[DFT-r2SCAN] InGaZnO4 quenched into the amorphous state at 3 K ps⁻¹, Ga atom (bonded to 5 O; 1.60 Å from the defect) at an O vacancy holding one H (charge +1; as H on metal; the missing O was bonded to 3 Ga; nearest metals Ga at 1.6 Å, Ga at 2.1 Å, Ga at 2.7 Å, Ga at 2.8 Å and In at 3.3 Å) (remark: not checked against measurements; a learned potential made the glass; includes a lasting rearrangement of the glass; without the cell's charged background, about 0.2 eV higher per unit of positive charge; with the core hole its sign may differ): initial-state gallium 1s core-electron binding energy minus its mean value in the film without defects = 0.38 eV, defect-induced initial-state shift in the Ga 1s binding energy of the same atom = 0.06 eV